DFT results

With MS2, we obtain for the beta-silicon nitride(0001) surface (4.4-Å-thick slab) a valence band maximum below the vacuum level of 5.92 eV.
With DFT-r2SCAN, we obtain for the orthorhombic strontium hydride(001) surface (14.4-Å-thick slab) a slab thickness between the outermost nuclei of 13.13 Å and a minimum atomic pair distance r_min of 2.389 Å.
Calculations on normal spinel magnesium orthostannate with DFT-PBE yield an isotropic shear modulus μ (Hill approximation) of 63.62 GPa, a VRH Young's modulus of 165.2 GPa, an elastic stiffness coefficient c11 of 184.4 GPa, an elastic stiffness coefficient c12 of 112.4 GPa and an elastic stiffness coefficient c44 of 93.11 GPa.
With DFT-PBEsol, we obtain for Fe replacing Ni (next to 4 Pt and 6 Si) in ordered PtNiGe0.75Si1.25 (space group Pm, no. 6) (1 out of 8) an a of 5.360 Å, a lattice parameter b of 3.497 Å, a c-axis lattice parameter of 11.81 Å, a ⟨d⟩ from the doped site to its 10 NNs of 2.544 Å and a change in cell volume per atom of -0.314 %.
With PBE+D3(BJ), we obtain for As1 Bi4 Br1 Se3 Te1 (space group Cm, no. 8) a mean interatomic distance between tellurium and its 3 nearest neighbouring atoms of 3.000 Å and a mean interatomic distance between selenium and its 3 nearest neighbouring atoms of 2.901 Å.
Calculations on Ir3Rh (space group I4/mmm) with PET-MAD-S 1.6 (machine-learned potential) yield an enthalpy of formation of -0.01 eV atom⁻¹.
Calculations on the silver chromium disulfide(11-20) surface (space group R3m, no. 160) (7.1-Å-thick slab) with DFT (LDA) yield a largest local spin magnetic moment μ_spin of 3.250 Bohr magnetons.
Calculations on ReTe2 (space group Pa-3) with DFT-PBE (remark: doubtful: it includes the strain energy of another functional's geometry) yield an enthalpy of formation of 0.41 eV atom⁻¹.
With DFT-PBE, we obtain for O8 Si1 Ti1 Zr2 (space group I-4m2, no. 119) a static k value of 18.6.
With DFT-PBEsol, we obtain for Li2La2Si2Ge (space group Cmc21) a mean atomic volume of 20.6 Å³/atom.
With DFT-PBEsol, we obtain for a thin (110)-oriented layer of Mn2 Ni1 Pd1 (~8 Å thick, indexed on the ordered crystal's axes) an average DOS within approximately ±0.2 eV of the Fermi level of 0.569 states/eV per atom, a spin polarisation in the vicinity of the Fermi level of -20.70 % and a largest local spin magnetic moment μ_spin of 3.757 Bohr magnetons.
Calculations on Ba2 O9 Sr1 Ti3 (space group Pm, no. 6) with SCAN (remark: doubtful: it includes the strain energy of another functional's geometry) yield an enthalpy of formation of -3.47 eV atom⁻¹.
Calculations on the (001) surface of Ti2VN3 (space group I4/mmm) (18.8 Å film) with DFT (LDA) yield an average DOS within approximately ±0.2 eV of the Fermi level of 0.538 states/eV per atom.
With rVV10, we obtain for the aluminum nitride(10-10) surface (5.4-Å-thick slab) (remark: doubtful: it includes the strain energy of another functional's geometry) a γ_surf of 2.27 J m-2.
With DFT (LDA), we obtain for the Al1 N3 Sc2(100) surface (space group C2/m, no. 12) (4.6-Å-thick slab) a work function Φ of 3.52 eV.
With DFT (LDA), we obtain for the Al1 Ga1 N1 P1(11-20) surface (space group P3m1, no. 156) (5.3-Å-thick slab) a calculated band gap of 0.95 eV.
Calculations on the Al2 Cu1 Mn1(110) surface (space group P4/mmm, no. 123) (8.0-Å-thick slab) with DFT-PBEsol yield a magnetic moment per atom of 0.67 μB/atom.
With DFT-PBE, we obtain for C replacing P (next to 3 Mn and 6 Ni) in Mn1 Ni1 P1 (space group P-62m, no. 189) (1 out of 9) an average DOS within approximately ±0.4 eV of the Fermi level of 0.609 states/eV per atom, a spin polarisation in the vicinity of the Fermi level of -51.27 %, a cell spin magnetic moment of 20.82 Bohr magnetons and a largest local spin magnetic moment μ_spin of 2.510 Bohr magnetons.
Calculations on As1 B4 N3 (space group P-43m, no. 215) with DFT-PBEsol yield an isotropic shear modulus μ (Hill approximation) of 236.3 GPa, a VRH Young's modulus of 548.2 GPa, a formation energy referenced to the F-43m phases of BAs and BN of 673.1 meV per atom, a polycrystalline Poisson's ratio ν (Hill average) of 0.160, an empirically predicted hardness HV of 35.69 GPa and a longitudinal acoustic velocity (polycrystalline average) of 11.62 km s⁻¹.
With DFT-r2SCAN, we obtain for the Hf5 N6 Zr1(100) surface (space group C2/m, no. 12) (6.8-Å-thick slab) an average DOS within approximately ±0.2 eV of the Fermi level of 0.306 states/eV per atom.
Calculations on the (110) surface of CoNiAl2 (space group Pmm2) (6.5 Å film) with DFT-PBE yield an average DOS within approximately ±0.2 eV of the Fermi level of 1.012 states/eV per atom.
With DFT (LDA), we obtain for zirconium carbosulfide MAX phase an average DOS within approximately ±0.4 eV of the Fermi level of 0.216 states/eV per atom.
With MACE-MPA-0 (machine-learned potential), we obtain for Ge2 O6 Ti1 (space group C2, no. 5) a mean atomic volume of 16.3 Å³/atom.
With DFT-PBE, we obtain for Pb1 Se2 Sn1 (space group R-3m, no. 166) an enthalpy of formation of -0.49 eV atom⁻¹.